Simulation summary

Within harmonic transition-state theory on RPBE//rev-vdW-DF2, the reaction Co(tmeda)Cl* + Al(CH3)3Cl* → Co(tmeda)(CH3)Cl* + Al(CH3)2Cl* on Al/Co-terminated CoAl(110) (tmeda: tetramethylethylenediamine) (remark: a lower minimum lies just before the saddle; only an estimate, as no saddle converged) is found to have a log10 of the forward rate constant in s⁻¹ (200 °C, per site at unit coverages) of -2.1, a log10 of the forward rate constant in s⁻¹ (300 °C, per site at unit coverages) of 0.2 and a log10 of the forward rate constant in s⁻¹ (400 °C, per site at unit coverages) of 1.7.
Within r2SCAN with HSE06 band edges, a boron-for-oxygen substitution in tetragonal hafnium oxide is found to have a highest stable charge of 5 e and a lowest stable charge of -3 e.
Within transition-state theory on HSE06-D3(BJ)//r2SCAN+rVV10 with a CCSD(T) cluster correction, the etch step (*O)3SiCl + H2O(g) → (*O)2SiCl(OH) + *OH (H2O breaking the Si-O back bond) on SiO2(101) surface in the α-cristobalite phase with a silanol number of 4.9 OH/nm² (single silanols) (1.63 nm² cell) (remark: r2SCAN+rVV10 missed its lab check on barriers; a higher saddle may lie on the way) is found to have a log10 of the rate of crossing the barrier in s⁻¹ (from the gas at 1 Torr, per free site, 25 °C) of -20.1, a log10 of the rate of crossing the barrier in s⁻¹ (from the gas at 1 Torr, per free site, 250 °C) of -10.6, a log10 of the rate of crossing the barrier in s⁻¹ (from the gas at 1 Torr, per free site, 600 °C) of -5.5, a log10 of the rate constant of crossing the barrier in s⁻¹ (from the adsorbed state, 25 °C) of -19.1, a log10 of the rate constant of crossing the barrier in s⁻¹ (from the adsorbed state, 250 °C) of -5.8 and a log10 of the rate constant of crossing the barrier in s⁻¹ (from the adsorbed state, 600 °C) of 1.3.
the gas-phase dissociation Ni(EtCp)H → NiH + EtCp was studied in ωB97M-V//ωB97X-D3(BJ) (remark: not checked against measurements), where its bond dissociation energy at 0 K equals 2.67 eV.
Gallium replacing copper at the intrinsic stacking fault on the (111) plane in copper (Fm-3m) was studied in RPBE on r2SCAN geometries (remark: not checked against measurements), where its segregation energy (on the site nearest the fault plane, negative if bound) equals -0.048 eV.
an isolated pair of neutral Ar and Bi atoms (lowest electronic state found, relative to the separate atoms) was studied in scalar-relativistic ωB97M-V (remark: not checked against measurements), where its interaction energy (0.7 Å apart) equals 730.2 eV, its interaction energy (0.8 Å apart) equals 450.9 eV and its interaction energy (0.9 Å apart) equals 290.4 eV.
Within CCSD(T)//ωB97X-D3(BJ), the gas-phase ion-pair formation e⁻ + EtNH2 → C2H5⁺ + NH2⁻ + e⁻ (parent molecule: ethylamine) (remark: not checked against measurements) is found to have a thermochemical threshold energy at 0 K of 10.93 eV.
Within TASK, oxygen vacancy near the a-Al2O3/a-InGaZnO4 interface (4.2 Å into the amorphous Al2O3 from interface 2, at a site bonded to 3 Al) (remark: one site in one model; one charge is only metastable; not converged with the cell's size; a lower structure may be missing; the same calculation in HSE06 missed its lab check) is found to have a transition level above valence band of amorphous InGaZnO4 (+2/+1) of 5.06 eV and a transition level above valence band of amorphous InGaZnO4 (+2/0) of 4.08 eV.